Formula, Symmetry, Method, Result
CaRhIn, Pnma, r²SCAN, perceptual lightness L* 81; redness (a*) 0.00; b* (CIELAB color) 4; C* value in CIELAB color space 4
AgCd₂(PO₄)₂, "P-1, triclinic", r²SCAN, spacing between the uppermost valence band and the next one of like spin 0.67 eV
TiCoNi, "P-3m1, trigonal", r²SCAN, ρ 7.49 g/cm^3
YMgRh₂, "P4/mmm, tetragonal", r²SCAN, perceptual lightness L* 79; redness (a*) -1; b* (CIELAB color) 7; C* value in CIELAB color space 7
C₈H₈Cl₂CoN₄S₂, "C2/c, monoclinic", r²SCAN+rVV10, closest N–H contact distance 1.04 Å; closest C–H contact distance 1.08 Å; closest C–N contact distance 1.33 Å; closest C–S contact distance 1.67 Å; closest Co–N contact distance 2.00 Å; closest H–Cl contact distance 2.08 Å
TlAc₂PaS₆, "R3, rhombohedral", r²SCAN+rVV10, E_f -1.92 eV per atom
TiPt12Sn3, P4/mmm, r²SCAN, real permittivity ε′ at 633 nm 12; ε_2 at 633 nm 38
Ag₂Zn₄Al₅, "Pbam, orthorhombic", r²SCAN, ρλ along the worst axis 18.3 ×10⁻¹⁶ Ω m²
Ba₄Bi₃CuO₁₂, "Im-3m, cubic", r²SCAN, absolute local spin moment on Cu including SOC 0.42 μ_B; spin contribution to the total magnetic moment with SOC 0.40 μB per formula unit
LaRhPdIn, "P-3m1, trigonal", r²SCAN, ρλ along the worst axis 22.3 ×10⁻¹⁶ Ω m²
Sc3CuAu2Zn3, P-62m, r²SCAN, elastic constant C11 151 GPa; elastic constant C12 80.0 GPa; elastic constant C13 95.5 GPa; elastic constant C33 118 GPa; elastic constant C44 60.0 GPa
manganese(II) arsenate, "P2₁/c, monoclinic", HSE, calculated E_g^dir 3.49 eV
BaSn₂GeBr₈, "P2/m, monoclinic", r²SCAN+rVV10, mean atomic volume 34.9 Å³/atom
Ag4AuBi, Pmma, r²SCAN, average QTAIM charge of Ag 0.05 e; average QTAIM charge of Au -0.45 e; average QTAIM charge of Bi 0.25 e
Ba₂PbUS₆, "C2/m, monoclinic", r²SCAN+rVV10 shifted to the HSE06 gap, refractive index n_b at 589 nm 3.25; refractive index at 24° from [001] at a wavelength of 589 nm 3.32; n(589 nm) at 59° from the a axis 3.35
DyZrSb, "I4/mmm, tetragonal", r²SCAN+rVV10, elastic shear modulus 46.9 GPa; E 119 GPa; Poisson's ratio 0.26; ρ 8.34 g/cm^3; bulk modulus 83.8 GPa; elastic anisotropy index Aᵁ 0.63